First-principles data

At the HSE level, the (10-10) surface of Ti3Pd3Ge2Si (P-62m) (5.7 Å film) shows a theoretical band gap of 0.00 eV. According to HISS, the (010) facet of monoclinic WSrO<sub>4</sub> (P2/c) (slab thickness = 17.3 Å) has a theoretical band gap of 5.75 eV. According to WC, the (11-20) surface of Ga5PAs3Sb (R3m) (8.1 Å film) has a theoretical band gap of 0.98 eV. At the r²SCAN level, the (110) facet of cubic PdPtZrMg (F-43m) (slab thickness = 13.7 Å) shows a theoretical band gap of 0.00 eV. According to GGA-PBEsol, cubic AlPdPtMg (F-43m) has a theoretical band gap of 0.00 eV. At the GW (G0W0 from r²SCAN) level, cubic CaSrSi (F-43m) shows a theoretical band gap of 1.06 eV. At the GGA-PBEsol level, the (110) facet of tetragonal Mo<sub>4</sub>W<sub>5</sub>Ta (P4/mmm) (slab thickness = 4.5 Å) shows a theoretical band gap of 0.00 eV. According to HSE, the (10-10) facet of hexagonal In<sub>3</sub>Cu<sub>2</sub>Au<sub>3</sub>Pd (P-62m) (slab thickness = 13.2 Å) has a theoretical band gap of 0.00 eV. At the HISS level, the (110) surface of TiCu2Al (Fm-3m) (6.3 Å film) shows a theoretical band gap of 0.00 eV. At the HSE level, the (100) facet of orthorhombic CuPd<sub>2</sub>Hf (Pmmn) (slab thickness = 4.5 Å) shows a theoretical band gap of 0.00 eV. At the HSE level, monoclinic GaAg<sub>2</sub>Y<sub>3</sub> (C2/m) shows a theoretical band gap of 0.00 eV. At the GGA-PBEsol level, K3NbO2S2 (Fmm2) shows a theoretical band gap of 3.18 eV. According to HSE, orthorhombic Ge<sub>3</sub>Pb<sub>5</sub> (Fmm2) has a theoretical band gap of 0.00 eV. At the HSE level, the (10-10) facet of hexagonal Na<sub>3</sub>Ba<sub>3</sub>As<sub>2</sub>Bi (P-62m) (slab thickness = 14.2 Å) shows a theoretical band gap of 0.72 eV. According to LDA, orthorhombic Al<sub>3</sub>PAs<sub>2</sub> (Imm2) has a theoretical band gap of 1.32 eV. At the HSE level, the (110) facet of tetragonal Zn<sub>5</sub>Ag<sub>4</sub>Hf (P4/mmm) (slab thickness = 4.3 Å) shows a theoretical band gap of 0.00 eV. According to GGA-PBEsol, monoclinic GaRu<sub>4</sub>Ta<sub>3</sub> (C2/m) has a theoretical band gap of 0.00 eV. According to HSE06+D3(BJ), an atomically thin sheet of tetragonal V<sub>3</sub>S<sub>2</sub> (I4/mmm) (thickness of 2 layers) has a theoretical band gap of 0.00 eV. According to HISS, a (010)-oriented film of Ga<sub>2</sub>PtCa (thickness ~10 Å, Eu replacing the outermost Ca atoms) has a theoretical band gap of 0.00 eV. At the r²SCAN-L level, an atomically thin sheet of monoclinic Ta<sub>5</sub>S<sub>8</sub> (C2/m) (1L) shows a theoretical band gap of 0.00 eV. At the HSE12s level, rhombohedral Ag<sub>7</sub>Pd<sub>2</sub>Ba<sub>3</sub> (R-3m) shows a theoretical band gap of 0.00 eV. According to r²SCAN+rVV10, orthorhombic Sn<sub>2</sub>Pb<sub>2</sub>Se<sub>3</sub>Te (Amm2) has a theoretical band gap of 0.32 eV. At the HISS level, the (11-20) facet of trigonal CdScCsBr<sub>6</sub> (P312) (slab thickness = 10.5 Å) shows a theoretical band gap of 4.79 eV. At the HSE level, monoclinic BiTl<sub>5</sub>Te<sub>4</sub> (C2/m) shows a theoretical band gap of 0.64 eV. According to r²SCAN, the (100) facet of tetragonal Ga<sub>2</sub>PdIrSr (P4/nmm) (slab thickness = 8.7 Å) has a theoretical band gap of 0.00 eV. According to GGA-PBEsol, monoclinic AuAg<sub>5</sub>Pd<sub>3</sub>Mn<sub>2</sub> (Cm) has a theoretical band gap of 0.00 eV. Experiment gives bulk Sb2S3 (antimonite, Pnma) a band gap of 1.7 eV. According to r²SCAN+D3(BJ), an atomically thin sheet of monoclinic Sb<sub>2</sub>S<sub>3</sub> (P2<sub>1</sub>/c) (thickness of 4 layers) has a theoretical band gap of 1.88 eV. At the rev-vdW-DF2 level, the (010) facet of monoclinic Al<sub>5</sub>As<sub>2</sub>Sb<sub>3</sub> (Cm) (slab thickness = 8.4 Å) shows a theoretical band gap of 0.94 eV. At the GGA-PBEsol level, BaCaIrZn6 (P3m1) shows a theoretical band gap of 0.00 eV. Measurements on bulk TaB2 (phase not stated) find a band gap of 0 eV (metallic, no gap). According to HSE, the (110) surface of TaB2 (I41/amd) (11.2 Å film) has a theoretical band gap of 0.00 eV. According to HSE, the (100) facet of tetragonal TaZrAlO<sub>6</sub> (P4<sub>2</sub>nm) (slab thickness = 9.3 Å) has a theoretical band gap of 4.78 eV. At the r²SCAN+rVV10 level, LuSeH (P-6m2) shows a theoretical band gap of 1.87 eV.